Simulation summary

δ′-Ti2N (I41/amd), (101) slab, t_film = 11.2 Å by PW91 → WF 2.0 eV
TaWMo, (010)-cut slab, thickness ≈ 14 Å, indices referred to the ordered cell, Re substituted for the outermost Mo by AM05 → WF 4.5 eV
rock salt HfC (Fm-3m), (001) slab, t_film = 6.9 Å by DFT-PBEsol → WF 4.0 eV; vs lab value: HfC (Fm-3m): work function = 3.4 eV
rhombohedral RuRh (R-3m), (11-20) slab, t_film = 6.7 Å by DFT-PBEsol → WF 4.5 eV
monoclinic Ti2PtNiSi2 (P21/m), (010) slab, t_film = 3.7 Å by DFT-PBEsol → WF 4.6 eV
L12 Pt3Zn (Pm-3m), (111) surface, 8.9 Å film by DFT-PBEsol → WF 5.3 eV
hexagonal ordered Hf0.5Ti0.5Sb0.5P0.5 (P63mc), (11-20) slab, t_film = 9.3 Å by DFT-PBE → WF 4.2 eV
MoTe2, sheet by DFT-PBEsol → WF 4.5 eV
FeRh, (110)-cut slab, t ≈ 8 Å, outermost Fe atoms replaced with Mg by DFT-PBEsol → WF 4.2 eV
NbW2S3Se3, neutral vacancy on the Se sublattice (next to 3 W) in a sheet, periodic cell with 27 atoms by DFT-PBEsol (remark: doubtful) → WF 5.5 eV
L10 NiPd (P4/mmm), (110) slab, t_film = 3.8 Å by DFT-r2SCAN → WF 5.0 eV
IrRh3As4I4, ultrathin sheet by DFT (LDA) → WF 4.8 eV
Ag, (001) slab, t_film = 10.3 Å by revPBE → WF 4.0 eV; vs lab value: work function = 4.64 eV (fcc, single crystal, (001) face)
NbMoN2 (P-6m2), (11-20) surface, 5.8 Å film by DFT-PBE → WF 4.2 eV
monoclinic CaAl2C2 (P2/m), (110) slab, t_film = 7.5 Å by DFT-PBE → WF 3.6 eV
orthorhombic Ti2ZnSi (Pmmm), (110) slab, t_film = 4.5 Å by DFT-PBEsol → WF 4.6 eV